DFT results

r²SCAN run on ordered Sr0.2Ca0.8O [C2/m], S-on-O substitution (next to 4 Ca and 2 Sr), 1 in 15 finished: energy of substitution = 3.01 eV